| crystal | space group | system | functional | result |
|---|---|---|---|---|
| Ba3In2P4 | C2/c | temperature: 600, carriers: electrons, doping: 19 | DFT-r2SCAN | best-to-worst-axis S²σ ratio at 600 K from AMSET, at the electron concentration that maximizes the best-axis S²σ 1.2; maximum n-type thermoelectric figure of merit at 600 K for an assumed κL 0.51; CBM deformation potential E_def 2.0 eV; ε_inf specified in the AMSET settings 8.5 |
| SnBeCu2Se4 | No. 82 | temperature: 600, carriers: electrons, doping: 19 | DFT-r2SCAN | best-to-worst-axis S²σ ratio at 600 K from AMSET, at the electron concentration that maximizes the best-axis S²σ 1.6; CBM deformation potential E_def 4.5 eV; ε_inf specified in the AMSET settings 11.0; εs (AMSET input) 13.3; effective polar optical phonon energy 28 meV |